FHY in F-43m, at 12 gigapascals
functional: r2SCAN
electronic DOS in a window of about ±0.2 eV centered on the Fermi energy: 0.350 states/eV per atom
mean Fermi velocity ⟨vF⟩: 4.933 10⁵ m/s

Rb3Bi in Fm-3m, at 2 GPa
functional: PBEsol
mean atomic volume: 39 Å³/atom

Au3Pd in C2/m, biaxially strained by +2.4% in the (100) plane, cell otherwise fixed
functional: EAM (force field)
E(ε) − E(0): 20.25 meV/atom
half-trace of the in-plane stress tensor (compression negative): 7.652 GPa

CNbSiV in R3m
functional: PBE
D_calc: 5.872 g/cc
⟨dNN⟩: 2.227 Å
unit-cell parameter a: 3.043 Å
c lattice constant: 19.46 Å
mean distance between the vanadium site and the 3 closest atoms: 2.033 Å

B2 CuPd in Pm-3m, +2% biaxial strain in the (001) plane
functional: MEAM (force field)
lowest ω_opt(Γ) (< 0 if imaginary): 164.9 cm^-1

MoS2, ultrathin sheet
functional: r2SCAN
formation enthalpy: -1.0 eV/atom

InAlAsSb in Pmm2
functional: PBEsol
Voigt–Reuss–Hill shear modulus: 27.22 GPa
VRH-averaged elastic modulus E: 70.00 GPa

ordered PdNiGe0.5Si1.5 in Pm, -0.5% (001) biaxial strain
functional: PBE
first-shell Ge bond distance (max.): 2.686 Å
strain along the (001) plane normal: 0.541 %